{"formula": "wurtzite AlN alloyed with Cr at 25% of the cation sites", "case": "single-domain, fully relaxed Al36Cr12N48 supercell, one special quasi-random structure", "xc": "hybrid DFT (HSE06)", "remark": "the same calculation in r2SCAN+rVV10 missed its lab check; uncertain, as one strain is very soft", "d33 [pm/V]": 16.0, "d31 [pm/V]": -5.8, "d15 [pm/V]": -0.2}